Calculated properties

compound & symmetry & case & method & γ_surf [J m⁻²] \\
\hline
Sc₄As₃ & I4̄3d, No. 220 & (100) surface plane & r²SCAN & 1.09 \\
CoCd₃In₈Sn₄As₁₆ & I4̄m2, No. 119 & (114) surface plane & r²SCAN+rVV10 & 0.73 \\
ZnSiAsP & Cc, No. 9 & (201̄) surface plane & r²SCAN & 0.87 \\
Hf₄In₅Al & Cmmm, No. 65 & (010) surface plane & r²SCAN+rVV10 & 0.79 \\
half-Heusler HoPtSb & - & (310) surface plane & r²SCAN & 1.36 \\
ZrFe₂Si₂ & I4/mmm, No. 139 & (105) surface plane, spin-unpolarized & r²SCAN & 2.21 \\
tetragonal silicon disulfide & - & (310) surface plane & r²SCAN+rVV10 & 0.83 \\
FeIn₈(PF₆)₇F₆ & P1, No. 1 & (101̄) surface plane & r²SCAN & 0.09 \\